First-principles data

Y5Se7 in C2/m by r2SCAN+rVV10 -> formation energy -2.2 eV per atom
KNa2SbF6 in R3 by r2SCAN -> fluorine 2p occupation number per atom 5.7, DOS-weighted average of E − E_VBM over occupied F 2p states -3.13 eV
Cu3ZnGe in R-3m by r2SCAN -> magnitude of CQ(Zn) 17.6 MHz, max. NQR freq. (Zn) 5.28 MHz, principal component of the electric field gradient at the germanium site -13.0 ×10²¹ V/m², quadrupole asymmetry parameter for germanium 0.00, magnitude of CQ(Ge) 61.6 MHz, max. NQR freq. (Ge) 10.3 MHz
ordered MgTe0.5Se0.5 in Cm by r2SCAN+rVV10 -> hole effective mass along b 0.29 m0, hole effective mass at 16° from the normal to the bc plane 3.5 m0, hole band mass in a direction inclined at 16° to [001] 12 m0
Li2SrNpBr8 in P-1 by HSE06 -> theoretical Eg^dir 2.91 eV
SrMg2As2 in P-3m1 by r2SCAN+rVV10 -> hole effective mass mh* in the (001) plane 0.63 m0, c-axis hole effective mass 0.61 m0
Pr2Ni12P7 in P-6 by r2SCAN -> praseodymium 5d occupation number per atom 2.6, occupied Pr 5d band center relative to the Fermi level -3.44 eV, nickel 3d occupation number per atom 8.9, occupied Ni 3d band center relative to the Fermi level -2.33 eV, phosphorus 3p occupation number per atom 3.8, occupied P 3p band center relative to the Fermi level -5.15 eV
SrGdCuSe3 in Pnma by r2SCAN+rVV10 -> average volume of strontium atoms by Bader partitioning 19.2 Å³, average volume of gadolinium atoms by Bader partitioning 16.9 Å³, average volume of copper atoms by Bader partitioning 14.5 Å³, average volume of selenium atoms by Bader partitioning 32.0 Å³
Rb3GeS3 in C2/m by r2SCAN+rVV10 -> hole mass 2° off the ab-plane normal 1.1 m0, hole effective mass along b 1.6 m0, mh at 2° to [100] 6.2 m0
CuZnCl4 in P-1 by r2SCAN+rVV10 -> mh* at 21° from [1−1−1] 1.2 m0, mh* at 20° from [111] 6.3 m0, mh* at 9° from [01−1] 14 m0
Bi2ZrO5 in Pnma by r2SCAN -> DOS effective mass md* of the conduction band 0.56 m0, effective density of states in the conduction band at 300 K 1.1e+19 per cm³, energy difference between the first and second conduction bands 0.42 eV, hole effective mass mh* 0.68 m0, mh* (DOS) 0.75 m0, effective density of states in the valence band at 300 K 1.6e+19 per cm³
MgHfWO6 in P42nm by r2SCAN -> B/G 1.95, longitudinal acoustic velocity 6.35 km s⁻¹, transverse elastic wave velocity vt 3.50 km s⁻¹, Debye-averaged speed of sound 3.90 km s⁻¹, TD 515 K, minimum lattice thermal conductivity 1.5 W m-1 K-1